- Se1 Te3 Zr1 (space group Ama2): PBEsol bulk modulus K 30 GPa
- Cs2 O6 Pd1 Te1 (space group P-3m1): PBEsol bulk modulus K 35 GPa
- Hf2 Mo1 Pt1 (space group P4/mmm): PET-OMAD-S (machine-learned potential) bulk modulus K 170 GPa
- Hf1 Mo1 Se3 Te1 (space group P3m1): rVV10 bulk modulus K 38 GPa
- I2 K1 Tl1 (space group R-3m): LDA bulk modulus K 20 GPa
- C6H8Cl4Hg2N2 (space group P-1): r2SCAN+D3(BJ) bulk modulus K 13 GPa
- Ca1 Co2 Ga2 (space group I4/mmm): r2SCAN bulk modulus K 89 GPa
- Co2 Ni3 Pt2 (space group R3m): EAM (force field) bulk modulus K 186 GPa